compound, symmetry, case, theory, remark, volume [Å³ per atom]
monoclinic W3MnCo4P4, "Pm, #6", ε_biax = -0.8% in the (010) plane, GGA-PBEsol, -, 11.5
Ge3N4, P31c, -, PET-MAD-S 1.6 (machine-learned potential), -, 12.4
monoclinic SnZn6SeTe6, "Cm, #8", -, GGA-PBE, -, 28.7
monoclinic ordered Zr0.5Ti0.5Nb2N3, "C2, #5", ε_biax = +1.6% in the (001) plane, r2SCAN meta-GGA, -, 11.0
trigonal ordered Cd0.5Hg0.5Te, "P3m1, #156", -, r2SCAN+D3(BJ), -, 34.8
hexagonal WPb2, "P6222, #180", -, GGA-PBEsol, -, 22.1
HfGeSi, P2, at 8 GPa, GGA-PBE, -, 16.2
tetragonal ZrTi3NbN5, "I4mm, #107", ε_biax = -1.5% in the (001) plane, r2SCAN meta-GGA, -, 10.1
monoclinic ordered Zr0.25Ti0.75Si, "Pm, #6", ε_biax = +2.4% in the (001) plane, GGA-PBEsol, -, 15.7
tetragonal Ba3HfPb2O9, "P4/mmm, #123", -, GGA-PBE, -, 15.9
orthorhombic Er2CoC4, "Ibam, #72", -, GGA-PBE, -, 12.6
monoclinic VBrCl, "Cm, #8", -, MACE-MPA-0+D3(BJ) (machine-learned potential), doubtful, 23.0